DFT results

a fit to the RPA's screening (on r²SCAN's bands) gives K2Ga2GeAs4 [Ibam] an inverse screening length of 1.14 Å⁻¹.